Computed values

Calculations on MgPd₃Au₂ [P6̄2m, No. 189] with r2SCAN meta-GGA yield a Bader volume averaged over Mg sites of 5.5 Å^3, a Bader volume averaged over Pd sites of 17.1 Å^3 and a Bader volume averaged over Au sites of 19.6 Å^3.

With r2SCAN+rVV10, we obtain for Y₃Au₃Bi₄ [I4̄3d, No. 220] an E above hull of 0.0 meV per atom, an E_coh per atom of 4.23 eV per atom, a mass per unit volume of 11.05 g/cc and a formation energy per atom including spin-orbit coupling of -0.741 eV per atom.

Calculations on Rb₂GaAlSe₄ [Fddd, No. 70] with r2SCAN+rVV10 yield an electron DOS effective mass of 1.3 m_0, a conduction-band effective DOS at room temperature of 3.8e+19 per cm³, a ΔE to next CB of 0.10 eV, a hole effective mass of 1.5 m_0, a density-of-states mass md* for holes of 1.7 m_0 and a valence-band effective DOS at room temperature of 5.7e+19 per cm³.

With r2SCAN meta-GGA, we obtain for Ag₄InF₇ [P1̄, No. 2] a stiffness coefficient c11 of 145 GPa, a stiffness coefficient c12 of 34.8 GPa, a stiffness coefficient c13 of 58.9 GPa, a stiffness coefficient c22 of 46.7 GPa, a stiffness coefficient c23 of 30.2 GPa and a stiffness coefficient c33 of 83.2 GPa.

Calculations on Ni₃Se₈ [R3̄, No. 148] with HSE06 hybrid DFT yield a calculated energy gap of 0.0 eV.

Calculations on C₂₃H₃₂N₄ [P1, No. 1] with r2SCAN+rVV10 yield a formation energy per atom of -0.1 eV per atom.

With r2SCAN meta-GGA, we obtain for Y₅Cu₄In [P4/mmm, No. 123] a 4d-projected local density of states at the Fermi level per eV per yttrium atom of 0.83, a 3d-projected local density of states at the Fermi level per eV per copper atom of 0.11, a 5s-projected local density of states at the Fermi level per eV per indium atom of 0.021 and a 5p-projected local density of states at the Fermi level per eV per indium atom of 0.37.

With r2SCAN+rVV10, we obtain for BaCeCuTeSe2 [Cmcm] a band center ε_3d − E_VBM of occupied Cu states of -2.49 eV, an electron occupation of the 5s subshell per tellurium atom of 1.7, a band center ε_5s − E_VBM of occupied Te states of -11.38 eV, an electron occupation of the 5p subshell per tellurium atom of 4.8, a band center ε_5p − E_VBM of occupied Te states of -3.03 eV and an electron occupation of the 4p subshell per selenium atom of 4.9.